## Ge2AsP [Aem2], 2 + 2 superlattice
r2SCAN results
mean distance from As to its 5 nearest neighbours: 2.605 Å